First-principles data

Q: What does r²SCAN give for RuOs3 (P6_3/mmc, No. 194)?
A: The modulus of elasticity in shear is 263 GPa and the Young's modulus E is 649 GPa.

Task: estimate the r²SCAN result for SrTa2Si4O14 (Cm, No. 8).
Answer: modulus of elasticity in shear 58 GPa and Young's modulus E 146 GPa

Q: What does r²SCAN give for rock-salt lanthanum monoxide (Fm-3m, No. 225)?
A: The modulus of elasticity in shear is 66 GPa and the Young's modulus E is 170 GPa.

Task: estimate the r²SCAN result for MnFeCoNiB4 (Pmm2, No. 25).
Answer: modulus of elasticity in shear 160 GPa and Young's modulus E 400 GPa

Task: estimate the r²SCAN result for AgBiS2 (silver bismuth sulphide) (R-3m, No. 166).
Answer: modulus of elasticity in shear 18 GPa and Young's modulus E 51 GPa

Task: estimate the r²SCAN result for Bi4WO8Te (Pnc2, No. 30).
Answer: modulus of elasticity in shear 41 GPa and Young's modulus E 101 GPa

Q: What does r2SCAN+rVV10 give for InSb2O6 (P-31m, No. 162)?
A: The modulus of elasticity in shear is 63 GPa and the Young's modulus E is 165 GPa.

Task: estimate the r²SCAN result for AuO (P4_2/mmc, No. 131).
Answer: modulus of elasticity in shear 11 GPa and Young's modulus E 31 GPa

Q: What does GGA-PBEsol give for Sc6Zr2HC6O (Fm-3m, No. 225)?
A: The modulus of elasticity in shear is 133 GPa and the Young's modulus E is 321 GPa.

Q: What does r2SCAN+rVV10 give for Mo3Te2Se4 (Cm, No. 8)?
A: The modulus of elasticity in shear is 29 GPa and the Young's modulus E is 70 GPa.

Q: What does r2SCAN+rVV10 give for Zr3Sn (Pm-3m, No. 221)?
A: The modulus of elasticity in shear is 41 GPa and the Young's modulus E is 109 GPa.

Task: estimate the r²SCAN result for Re4Os4Ge13 (C2/c, No. 15).
Answer: modulus of elasticity in shear 103 GPa and Young's modulus E 265 GPa

Q: What does r²SCAN give for Y2CF2 (P6_3mc, No. 186)?
A: The modulus of elasticity in shear is 68 GPa and the Young's modulus E is 167 GPa.

Task: estimate the r²SCAN result for Tm3Au3Sb4 (I-43d).
Answer: modulus of elasticity in shear 43 GPa and Young's modulus E 112 GPa

Task: estimate the r²SCAN result for PaAl2Ge (P4/mmm, No. 123).
Answer: modulus of elasticity in shear 67 GPa and Young's modulus E 165 GPa

Q: What does r2SCAN+rVV10 give for W2SiTeSe5 (P2)?
A: The modulus of elasticity in shear is 14 GPa and the Young's modulus E is 36 GPa.

Q: What does r²SCAN give for Ga4As3N (P-43m, No. 215)?
A: The modulus of elasticity in shear is 52 GPa and the Young's modulus E is 130 GPa.

Task: estimate the r2SCAN+U result for Pb2MoO4 (P2_1/c, No. 14).
Answer: modulus of elasticity in shear 30 GPa and Young's modulus E 76 GPa

Task: estimate the r2SCAN+rVV10 result for In4AsP3 (P-43m).
Answer: modulus of elasticity in shear 32 GPa and Young's modulus E 84 GPa

Task: estimate the r²SCAN result for AgNbO3 (silver metaniobate) (Pmc2_1, No. 26).
Answer: modulus of elasticity in shear 47 GPa and Young's modulus E 127 GPa

Task: estimate the r²SCAN result for Zr4N3H (Pm-3m, No. 221).
Answer: modulus of elasticity in shear 132 GPa and Young's modulus E 332 GPa

Q: What does r2SCAN+rVV10 give for MgNb5Sb2 (P-4m2)?
A: The modulus of elasticity in shear is 62 GPa and the Young's modulus E is 165 GPa.

Task: estimate the r2SCAN+rVV10 result for Sb2S5 (antimonic sulfide) (P2_1/c, No. 14).
Answer: modulus of elasticity in shear 10 GPa and Young's modulus E 25 GPa

Task: estimate the r²SCAN result for LiSrAlF6 (P-31c).
Answer: modulus of elasticity in shear 32 GPa and Young's modulus E 82 GPa
In experiments on it, the Young's modulus is 109 GPa (trigonal, 300 K).

Q: What does r²SCAN give for SnV6O12 (R-3, No. 148)?
A: The modulus of elasticity in shear is 66 GPa and the Young's modulus E is 179 GPa.

Task: estimate the r²SCAN result for LiScSi (Pnma, No. 62).
Answer: modulus of elasticity in shear 49 GPa and Young's modulus E 118 GPa

Task: estimate the GGA-PBEsol result for Rb4NaGaP2 (Ibam).
Answer: modulus of elasticity in shear 5 GPa and Young's modulus E 12 GPa

Q: What does r²SCAN give for Sc3AlN2 (P6_3/mmc, No. 194)?
A: The modulus of elasticity in shear is 100 GPa and the Young's modulus E is 241 GPa.

Q: What does r2SCAN+rVV10 give for rock-salt cadmium(II) telluride?
A: The modulus of elasticity in shear is 23 GPa and the Young's modulus E is 61 GPa.
Experimentally, CdTe (F-43m) has a shear modulus of 14.2 GPa and a Young's modulus of 38.1 GPa (literature aggregate value).

Q: What does r2SCAN+rVV10 give for Au4SiSe4 (I-42m)?
A: The modulus of elasticity in shear is 17 GPa and the Young's modulus E is 44 GPa.

Q: What does r²SCAN give for ZnAlON (Pmc21)?
A: The modulus of elasticity in shear is 79 GPa and the Young's modulus E is 206 GPa.

Q: What does r²SCAN give for SrNb2CN2 (P63/mmc)?
A: The modulus of elasticity in shear is 149 GPa and the Young's modulus E is 366 GPa.